Calculated properties

At the AM05 level, ZrTi2VC4 (space group C2/m) (-2.4% biaxial strain in the (001) plane) shows a computed electronic band gap of 0.00 eV.